{"formula": "Ni(CH2CHCH2)Cp adsorbed on Ni/Si-terminated NiSi(010) (axes b < a < c)", "xc": "detailed balance with unit sticking on r2SCAN+rVV10//rev-vdW-DF2", "remark": "the same calculation in rev-vdW-DF2 missed its lab check on binding energies", "base-10 logarithm of the desorption rate constant in s⁻¹ at 200 °C": -8.1, "base-10 logarithm of the desorption rate constant in s⁻¹ at 300 °C": -3.6, "base-10 logarithm of the desorption rate constant in s⁻¹ at 400 °C": -0.4}